First-principles data

PBEsol predicts that Mg3Y3IrZn2 in P31m has a mean density of states in a window of roughly ±0.4 eV centred on EF of 0.960 states/eV per atom. r2SCAN gives Co4CuAl5(110) surface in P4/mmm, tetragonal (8.0 Å film) a mean nearest-neighbor separation of 2.419 Å, a slab thickness d between the centres of the outermost atoms of 6.160 Å and a minimum interatomic distance of 2.360 Å. PBEsol predicts that a neutral Cd-on-Ni antisite in NiCdF6 in R-3 (32-atom cell) has a calculated widest gap in the density of states around EF of 0.957 eV and a calculated gap between the highest occupied and lowest unoccupied levels of 0.053 eV. PBEsol predicts that the (100) surface of CaCu9Cd2 in P4/mbm (4.1 Å film) has an E_vac − EF of 4.5 eV.